Computed values

Task: estimate the DFT-r2SCAN result for CaYRu2O6 in Imm2.
Answer: ΔHf -2.20 eV atom⁻¹

Q: What does DFT-PBE give for Mo3Si4N9 in P-6m2?
A: The ΔHf is -0.83 eV atom⁻¹.

Task: estimate the DFT-r2SCAN result for PbHgMoO5 in C2/c.
Answer: ΔHf -1.55 eV atom⁻¹

Q: What does DFT-r2SCAN give for Al2Ru in I4/mmm?
A: The ΔHf is -0.75 eV atom⁻¹.

Task: estimate the r²SCAN+U result for RhNiBa2O6 in R-3m.
Answer: ΔHf -1.91 eV atom⁻¹

Task: estimate the DFT-HSE06 result for BeMgSe2 in Cmmm.
Answer: ΔHf -1.08 eV atom⁻¹

Task: estimate the DFT-PBE result for Co2KTe2 in I4/mmm.
Answer: ΔHf -0.27 eV atom⁻¹

Q: What does DFT-r2SCAN give for CrMn3S4 in Pmn21?
A: The ΔHf is -0.97 eV atom⁻¹.